DFT results

When an O atom (bonded to 3 In and 1 Zn; 3.29 Å from the defect) at interstitial H (charge -1; as a hydroxyl; nearest metals Ga at 2.4 Å, In at 2.6 Å, In at 2.6 Å, In at 2.6 Å and In at 2.9 Å) in amorphous In-Ga-Zn oxide (In:Ga:Zn = 2:2:1) is calculated with DFT-r2SCAN (remark: such values missed their lab check; a learned potential made the glass; it may ionize in a larger cell; metals trap two of the electrons, and in HSE06 such forms are almost never as stable as charge +1), the ¹⁷O quadrupole coupling C_Q (eQV_zz/h) is 2.46 MHz and the electric field gradient asymmetry parameter is 0.89.
We ran ωB97M-V/SMD//B3LYP-D4 on the third transition state in the aqueous cleavage of the Si-O bond of Si(NH2)(OH)2-OSiH3 (a cluster model of silicon oxynitride) by HF2⁻ (3 further explicit waters, etchant at 1 mol/L, associative path; at this point: Si-O breaks) and found that its Wiberg bond index of the Si–O bond to the leaving group is 0.12, its intrinsic atomic orbital partial charge on the central silicon atom is 1.93 e and its intrinsic atomic orbital (IAO) charge of the departing oxygen is -1.03 e.
When the first transition state in the aqueous oxidation of the Ge-Si bond of GeH(GeH3)2-SiH3 (a cluster model of SiGe) by HO2⁻ (3 further explicit waters, etchant at 1 mol/L, multistep oxidation; at this point: Si-O forms) is calculated with ωB97M-V/SMD//B3LYP-D4, the Wiberg bond index of the Ge–Si bond to the leaving group is 0.97, the intrinsic atomic orbital partial charge on the central germanium atom is -0.03 e and the intrinsic atomic orbital (IAO) charge of the departing silicon is 0.50 e.
When H in an interstitial position adjacent to Hf incorporated on the Si sublattice in quartz (silicon dioxide) (space group P3_221, no. 154) (charge -1, C1 symmetry, local vibrational mode: the highest of 4, mainly a stretch of Hf-H) is calculated with PBEsol at r²SCAN's lattice, the harmonic frequency calculated in the 72-atom host supercell with one k-point is 1599 cm-1.
When an Au substitutional in germanium (net spin 1 μB at charge 0 and 0 μB at charge -1) is calculated with DFT-r2SCAN (remark: the spin is unsure; depends on the cell's size), the ΔQ (0/-1) is 1.77 amu^½ Å and the largest atom displacement on changing charge state, 0/-1 is 0.06 angstrom.
We ran scalar-relativistic r²SCAN on the Cl–Zr pair (neutral atoms, isolated) (lowest electronic state found, relative to the separate atoms) (remark: not checked against measurements) and found that its interatomic potential energy U(r) at r = 0.6 Å is 727.8 eV, its interatomic potential energy U(r) at r = 0.7 Å is 454.0 eV and its interatomic potential energy U(r) at r = 0.8 Å is 293.2 eV.
We ran HSE06//r²SCAN+rVV10 on the reaction H2O(g) → O(surface) + H2(g) on Cl-terminated Si0.5Ge0.5(100)-(2×1) (one Cl per dimer atom) after adsorption of 6.5 O atoms/nm² (1.23 nm² cell) (remark: r2SCAN+rVV10 missed its lab check on metals; a rebuilt layer, which a real surface needn't reach; one random arrangement of the alloy) and found that its mean ΔE_rxn from zero up to this coverage is -1.05 eV.
When the gas-phase dissociative electron attachment e⁻ + TiCl(OMe)2 → Ti(OMe)2⁻ + Cl is calculated with ωB97M-V//ωB97X-D3(BJ) (remark: not checked against measurements), the reaction threshold energy from thermochemistry at 0 K is 4.32 eV.